Simulation summary

| crystal | space group | system | theory | remark | result |
|---|---|---|---|---|---|
| orthorhombic FeS₂ | - | +0.8% [001] uniaxial strain | PET-MAD-S 1.6+D3(BJ) (machine-learned potential) | - | strain-induced change in total energy 0.754 meV/atom; σ (uniaxial, tension positive) 2.236 GPa |
| wurtzite SiGe | P63mc | +1.2% uniaxial strain along [11-20] | GFN1-xTB (tight binding) | - | volume per atom 23.3 Å³/atom |
| WC | P6₃mc | +2% equibiaxial strain in (0001) | TPSS | - | DOS near E_F (about ±0.2 eV) 0.461 states/eV per atom |
| Ge2Si3 | C2/m | -2% biaxial strain in the (001) plane | r2SCAN meta-GGA | - | lattice constant a 12.69 Å; lattice parameter b 3.833 Å; unit-cell parameter c 9.572 Å; theoretical density 3.722 g/cc; mean nearest-neighbour distance 2.350 Å; shortest Si nearest-neighbour distance 2.323 Å |
| Nb2TiWO8 | Cm | -1.5% uniaxial strain along [001] | r2SCAN meta-GGA | - | volume per atom 12.6 Å³/atom |
| TaScH₂ | Pmmm | - | SCAN | - | computed band gap 0.00 eV |
| ZrHfO₄ | P4̄m2 | +2.4% equibiaxial strain in (001) | MACE-MPA-0+D3(BJ) (machine-learned potential) | - | volume per atom 11.8 Å³/atom |
| AgKCl₂ | Cm | - | DFT (PBEsol) | without LO-TO splitting | highest phonon wavenumber at q = 0 (without LO–TO splitting) 216 1/cm |
| InTe | - | sheet | HSE06 hybrid DFT | - | computed band gap 2.04 eV |
| Mn₂SrBaO₆ | P6̄m2 | spin polarization neglected | DFT (PBE) | - | energy referenced to the solution from a ferromagnetic initial guess 635.6 meV per Mn atom |
| KBa4Fe10As10 | I4/m | - | DFT (PBE) | - | formation energy per atom -0.51 eV per atom |
| WTaCO | P3m1 | - | PET-OMAD-S (machine-learned potential) | - | volume per atom 12.5 Å³/atom |
| GeSiN₂O | Cc | +1.5% equibiaxial strain in (001) | DFT (PBEsol) | - | computed band gap 3.59 eV |
| Zn₄HgSe₄Te | Imm2 | +2.4% equibiaxial strain in (001) | PBEsol+D3 | - | volume per atom 24.7 Å³/atom |
| Zn₂Cd₃S₄Se | R3m | - | revPBE+D3(BJ) | - | formation energy per atom -0.72 eV per atom |
| YCr2Ni3 | P6/mmm | - | DFT (PBE) | - | volume per atom 14.7 Å³/atom |